IGZO (InGaZnO4) (P2/m, No. 10), O–Al complex (O(i)–Al(Zn)), Ga and Zn ordered in rows, charge +1, C1 symmetry, local vibrational mode: the 3rd highest of 4; RPBE at r2SCAN's lattice (remark: its lab check passed, but had no case like this; may lie within the host's longitudinal optical band); mode frequency (harmonic): 708 1/cm
the gas-phase reaction Ta(OtBu)5 + NH3 → Ta(NH2)(OtBu)4 + tBuOH; ωB97M(2)//PBE0-D3(BJ) (remark: not checked against measurements); enthalpy change of the reaction at 298 K: 43.9 kJ mol⁻¹
Si–N bond cleavage in Si(NH2)3-NHSiH3 (silicon nitride cluster model) via acid hydrolysis with aqueous H3O⁺, 3 further explicit waters, etchant at 1 mol/L, associative path; ωB97M-V/SMD//B3LYP-D4 (remark: this method missed its lab check; probably overstates the barrier, as another protonated group would leave first; another path, with a much lower barrier, may be taken instead; ωB97M-V's Si-N barriers are far below those from measured etch rates); Gibbs energy of activation at 25 °C taken as the largest increase from the reactants or any preceding minimum: 62.7 kJ mol⁻¹; log10 of the Eyring rate constant per bond (s⁻¹) at 25 °C and 1 M etchant: 1.8
(001)-oriented polar orthorhombic Hf0.5Zr0.5O2 (space group Pca2_1) between short-circuited (110)-oriented molybdenum electrodes, 8 cation planes thick, ordered alloy, bcc Mo strained to fit the film, abrupt single-domain model, polarization counted from cubic fluorite, at the interface that the polarization points toward; r2SCAN+rVV10 (remark: not checked against measurements; the film reconstructed here); O(film)–Mo(electrode) contacts per unit interface area: 11.4 per nm²; minimum d(O–Mo) across the interface (film O, electrode Mo): 2.11 Å; average O–Mo contact length (O in the film, Mo in the electrode): 2.17 Å; Hf(film)–Mo(electrode) contacts per unit interface area: 13.9 per nm²; minimum d(Hf–Mo) across the interface (film Hf, electrode Mo): 2.79 Å; average Hf–Mo contact length (Hf in the film, Mo in the electrode): 3.28 Å
β-Ga2O3 (C2/m) with Nb on 4.17% of the Ga sites (1.6×10²¹ cm⁻³), periodic array of neutral dopants, site beside 6 O, at the undoped r2SCAN lattice, site symmetry m, no spin-orbit coupling; r²SCAN (remark: not checked against measurements; dopant states pin the Fermi level, so the carrier count is an estimate); εF − εc: 0.775 eV
hexagonal gallium nitride, Pt substituting for Ga, net spin 2 μB at charge +1 and 3 μB at charge 0; DD-r2SCAN; (+/0) thermodynamic transition level above the valence band edge: 1.14 eV; donor ionization energy (+/0): 2.55 eV
adlayer of IrCp on Ir(211), 1.09 nm² cell; optB88-vdW//rev-vdW-DF2 (remark: not checked against measurements); mean energy of formation per adsorbate from Ir(s), CH4(g) and H2(g) at 0.9 per nm²: 3.82 eV; mean energy of formation per adsorbate from Ir(s), CH4(g) and H2(g) at 1.8 per nm²: 3.90 eV; mean energy of formation per adsorbate from Ir(s), CH4(g) and H2(g) at 2.7 per nm²: 4.08 eV; mean energy of formation per adsorbate from Ir(s), CH4(g) and H2(g) at 3.7 per nm²: 4.59 eV
O2 on unpassivated, bare Cu(100), coverage 0.99 per nm², intact; RPBE; length of the shortest adsorbate-to-surface O-Cu bond: 1.99 Å